Formula	Space group	Theory	Zero-frequency electronic refractive index	Optical permittivity ε_opt	Index of refraction at 589 nm	Zero-frequency electronic birefringence Δn(0)	Birefringence at 589 nm	Direct absorption onset at α = 1 μm⁻¹ [eV]
NaSr3CoO6	R-3c	r2SCAN+U shifted to the HSE06 gap	2.32	5.39	2.85	0.021	0.031	2.20